First-principles data

substitutional B on the Nb site in amorphous NbN, mean value over the sites sampled by RPBE on r2SCAN geometries (remark: not checked against measurements; a learned potential made the glass; sites were chosen for an easy hop of the host's atom) -> Em (hop into adjacent Nb vacancy) 1.16 eV